formula & symmetry & functional & remark & result \\
\hline
CHf2N4 & P-3m1 & r²SCAN & - & degree of elongation of the equilibrium particle shape 1.36; equilibrium morphology flatness 1; percentage of total facet area from the dominant form in the equilibrium morphology 84 %; weighted surface energy of the Wulff shape 1.11 J/m2; ΔEf (5 nm particle) -1.172 eV per atom; degree of sphericity of the equilibrium crystal habit 0.84 \\
AlGa10Hf3Zn2 & C2 & r2SCAN+rVV10 & with most of the surface rearranged & degree of elongation of the equilibrium particle shape 1.03; equilibrium morphology flatness 1.09; percentage of total facet area from the dominant form in the equilibrium morphology 20 %; weighted surface energy of the Wulff shape 1.23 J/m2; ΔEf (5 nm particle) -0.128 eV per atom; degree of sphericity of the equilibrium crystal habit 0.93 \\
NdSbSe & P4/nmm & r2SCAN+rVV10 & - & degree of elongation of the equilibrium particle shape 1; equilibrium morphology flatness 1.002; percentage of total facet area from the dominant form in the equilibrium morphology 48 %; weighted surface energy of the Wulff shape 0.75 J/m2; ΔEf (5 nm particle) -1.490 eV per atom; degree of sphericity of the equilibrium crystal habit 0.93 \\
Sn2SiO6 & C2/c & r²SCAN & - & degree of elongation of the equilibrium particle shape 2.57; equilibrium morphology flatness 1.14; percentage of total facet area from the dominant form in the equilibrium morphology 59 %; weighted surface energy of the Wulff shape 0.562 J/m2; ΔEf (5 nm particle) -1.897 eV per atom; degree of sphericity of the equilibrium crystal habit 0.76 \\
C6N16 & P6_3/m & r²SCAN & - & degree of elongation of the equilibrium particle shape 1; equilibrium morphology flatness 1.69 \\
inverse spinel FeMn2O4 & Imma & r²SCAN & - & degree of elongation of the equilibrium particle shape 1.04; equilibrium morphology flatness 1.04; weighted surface energy of the Wulff shape 1.157 J/m2; ΔEf (5 nm particle) -1.820 eV per atom; degree of sphericity of the equilibrium crystal habit 0.95 \\
AgIn7Mg4 & C2/m & r2SCAN+rVV10 & - & degree of elongation of the equilibrium particle shape 1.02; equilibrium morphology flatness 1.05; weighted surface energy of the Wulff shape 0.62 J/m2; ΔEf (5 nm particle) 0.040 eV per atom; degree of sphericity of the equilibrium crystal habit 0.92 \\
NiSi2Ti2 & C2/m & r²SCAN & - & degree of elongation of the equilibrium particle shape 1.06; equilibrium morphology flatness 1.05; percentage of total facet area from the dominant form in the equilibrium morphology 13.7 %; weighted surface energy of the Wulff shape 2.12 J/m2; ΔEf (5 nm particle) -0.576 eV per atom; degree of sphericity of the equilibrium crystal habit 0.96 \\
Co4Ge7U3 & I4/mmm & r²SCAN & - & degree of elongation of the equilibrium particle shape 1; equilibrium morphology flatness 1.03; weighted surface energy of the Wulff shape 1.38 J/m2; ΔEf (5 nm particle) -0.182 eV per atom \\
Ba3Rh4Ge16 & I4/mmm & r2SCAN+rVV10 & - & degree of elongation of the equilibrium particle shape 1; equilibrium morphology flatness 1.12; percentage of total facet area from the dominant form in the equilibrium morphology 21 %; weighted surface energy of the Wulff shape 0.98 J/m2; ΔEf (5 nm particle) -0.271 eV per atom; degree of sphericity of the equilibrium crystal habit 0.96 \\
Pd5Pt4 & I4/mmm & r²SCAN & - & degree of elongation of the equilibrium particle shape 1.2; equilibrium morphology flatness 1; percentage of total facet area from the dominant form in the equilibrium morphology 48 %; weighted surface energy of the Wulff shape 1.618 J/m2; ΔEf (5 nm particle) 0.216 eV per atom; degree of sphericity of the equilibrium crystal habit 0.92 \\
BiMgMn & P2_1/m & r²SCAN & - & degree of elongation of the equilibrium particle shape 1.05; equilibrium morphology flatness 1.37; percentage of total facet area from the dominant form in the equilibrium morphology 45 %; weighted surface energy of the Wulff shape 0.493 J/m2; ΔEf (5 nm particle) -0.021 eV per atom; degree of sphericity of the equilibrium crystal habit 0.87 \\
ErHg2Sn & P4/mmm & r2SCAN+rVV10 & - & degree of elongation of the equilibrium particle shape 1; equilibrium morphology flatness 1.065; percentage of total facet area from the dominant form in the equilibrium morphology 34 %; weighted surface energy of the Wulff shape 0.99 J/m2; ΔEf (5 nm particle) -0.291 eV per atom; degree of sphericity of the equilibrium crystal habit 0.96 \\
HfZr5N6 & C2/m & r²SCAN & - & degree of elongation of the equilibrium particle shape 1; equilibrium morphology flatness 1; weighted surface energy of the Wulff shape 1.584 J/m2; ΔEf (5 nm particle) -1.765 eV per atom; degree of sphericity of the equilibrium crystal habit 0.81 \\
Ga3PdSr & Cmcm & r2SCAN+rVV10 & - & degree of elongation of the equilibrium particle shape 1.01; equilibrium morphology flatness 1.028; percentage of total facet area from the dominant form in the equilibrium morphology 31 %; weighted surface energy of the Wulff shape 1.16 J/m2; ΔEf (5 nm particle) -0.483 eV per atom; degree of sphericity of the equilibrium crystal habit 0.95 \\
Mn2NdSi2 & I4/mmm & r²SCAN & - & degree of elongation of the equilibrium particle shape 1; equilibrium morphology flatness 1.24; percentage of total facet area from the dominant form in the equilibrium morphology 54 %; weighted surface energy of the Wulff shape 1.31 J/m2; ΔEf (5 nm particle) -0.434 eV per atom; degree of sphericity of the equilibrium crystal habit 0.92 \\
Pt2Mo-type VNi2 & Immm & r²SCAN & - & degree of elongation of the equilibrium particle shape 1.006; equilibrium morphology flatness 1.09; weighted surface energy of the Wulff shape 2.78 J/m2; ΔEf (5 nm particle) 0.019 eV per atom; degree of sphericity of the equilibrium crystal habit 0.94 \\
BLa3N2O3 & Pnma & r²SCAN & - & degree of elongation of the equilibrium particle shape 1.24; equilibrium morphology flatness 1.206; percentage of total facet area from the dominant form in the equilibrium morphology 26 %; weighted surface energy of the Wulff shape 1.03 J/m2; ΔEf (5 nm particle) -2.613 eV per atom; degree of sphericity of the equilibrium crystal habit 0.93 \\
hexagonal Si2W & P6_222 & r²SCAN & - & degree of elongation of the equilibrium particle shape 1; equilibrium morphology flatness 1.05; percentage of total facet area from the dominant form in the equilibrium morphology 33 %; weighted surface energy of the Wulff shape 2.043 J/m2; ΔEf (5 nm particle) -0.029 eV per atom; degree of sphericity of the equilibrium crystal habit 0.97 \\
BaCu8P4 & I4/m & r²SCAN & - & degree of elongation of the equilibrium particle shape 1; equilibrium morphology flatness 1.02; percentage of total facet area from the dominant form in the equilibrium morphology 30 %; weighted surface energy of the Wulff shape 0.86 J/m2; ΔEf (5 nm particle) -0.252 eV per atom; degree of sphericity of the equilibrium crystal habit 0.94 \\
BaIn2Sb4 & Pnma & r2SCAN+rVV10 & - & degree of elongation of the equilibrium particle shape 1.16; equilibrium morphology flatness 1.14; percentage of total facet area from the dominant form in the equilibrium morphology 26 %; weighted surface energy of the Wulff shape 0.56 J/m2; ΔEf (5 nm particle) -0.353 eV per atom; degree of sphericity of the equilibrium crystal habit 0.93 \\
Mn5Co3 & Cmmm & r2SCAN+rVV10 & - & degree of elongation of the equilibrium particle shape 1.01; equilibrium morphology flatness 1.003; weighted surface energy of the Wulff shape 2.63 J/m2; ΔEf (5 nm particle) 0.074 eV per atom; degree of sphericity of the equilibrium crystal habit 0.96 \\
Ca2GaPd2 & C2/c & r2SCAN+rVV10 & - & degree of elongation of the equilibrium particle shape 1.05; equilibrium morphology flatness 1.043; percentage of total facet area from the dominant form in the equilibrium morphology 17 %; weighted surface energy of the Wulff shape 1.14 J/m2; ΔEf (5 nm particle) -0.600 eV per atom; degree of sphericity of the equilibrium crystal habit 0.96 \\
Fe8Ga & I4/mmm & r²SCAN & - & degree of elongation of the equilibrium particle shape 1.01; equilibrium morphology flatness 1; weighted surface energy of the Wulff shape 2.269 J/m2; ΔEf (5 nm particle) 0.168 eV per atom; degree of sphericity of the equilibrium crystal habit 0.97 \\
B33 HfPt & Cmcm & r²SCAN & - & degree of elongation of the equilibrium particle shape 1.02; equilibrium morphology flatness 1.13; percentage of total facet area from the dominant form in the equilibrium morphology 47.1 %; weighted surface energy of the Wulff shape 1.87 J/m2; ΔEf (5 nm particle) -0.944 eV per atom; degree of sphericity of the equilibrium crystal habit 0.94 \\
GeSeTh & I4/mmm & r²SCAN & - & degree of elongation of the equilibrium particle shape 1; equilibrium morphology flatness 2.205; percentage of total facet area from the dominant form in the equilibrium morphology 51 %; weighted surface energy of the Wulff shape 0.71 J/m2; ΔEf (5 nm particle) -1.294 eV per atom; degree of sphericity of the equilibrium crystal habit 0.82 \\
NiSi2 & Fm-3m & r²SCAN & - & degree of elongation of the equilibrium particle shape 1; equilibrium morphology flatness 1; weighted surface energy of the Wulff shape 1.21 J/m2; ΔEf (5 nm particle) -0.227 eV per atom; degree of sphericity of the equilibrium crystal habit 0.95; area fraction of {100} facets in the Wulff shape 1.1 % \\
Mo2O3 & R-3c & r²SCAN & - & degree of elongation of the equilibrium particle shape 1.09; equilibrium morphology flatness 1; percentage of total facet area from the dominant form in the equilibrium morphology 51 %; weighted surface energy of the Wulff shape 2.04 J/m2; ΔEf (5 nm particle) -1.702 eV per atom; degree of sphericity of the equilibrium crystal habit 0.939 \\
Sm5Ga2Te2 & Cmce & r²SCAN & - & degree of elongation of the equilibrium particle shape 1.01; equilibrium morphology flatness 1.82; percentage of total facet area from the dominant form in the equilibrium morphology 46 %; weighted surface energy of the Wulff shape 0.72 J/m2; ΔEf (5 nm particle) -0.935 eV per atom; degree of sphericity of the equilibrium crystal habit 0.85 \\
stannite Cu2CdSnSe4 & I-42m & r2SCAN+rVV10 & - & degree of elongation of the equilibrium particle shape 1; equilibrium morphology flatness 1.378; percentage of total facet area from the dominant form in the equilibrium morphology 25 %; weighted surface energy of the Wulff shape 0.54 J/m2; ΔEf (5 nm particle) -0.330 eV per atom; degree of sphericity of the equilibrium crystal habit 0.94 \\
alpha-O3SiSr & C2/c & r²SCAN & - & degree of elongation of the equilibrium particle shape 1.44; equilibrium morphology flatness 1.13; percentage of total facet area from the dominant form in the equilibrium morphology 27 %; weighted surface energy of the Wulff shape 0.85 J/m2; ΔEf (5 nm particle) -3.163 eV per atom \\
BiIrO4 & P2_1/c & r²SCAN & - & degree of elongation of the equilibrium particle shape 1.27; equilibrium morphology flatness 1.43; percentage of total facet area from the dominant form in the equilibrium morphology 41 %; weighted surface energy of the Wulff shape 0.711 J/m2; ΔEf (5 nm particle) -0.935 eV per atom; degree of sphericity of the equilibrium crystal habit 0.86 \\